Calculated properties

Q: What does ωB97M-V//PBE0-D3(BJ) give for the gas-phase reaction ZnHF → Zn + HF (remark: not checked against measurements)?
A: The ΔrH(298 K) is 65.2 kJ mol⁻¹, the Gibbs free energy change of the reaction at 298 K and 1 bar is 35 kJ mol⁻¹, the Gibbs free energy change of the reaction at 500 K and 1 bar is 14 kJ mol⁻¹ and the Gibbs free energy change of the reaction at 700 K and 1 bar is -7 kJ mol⁻¹.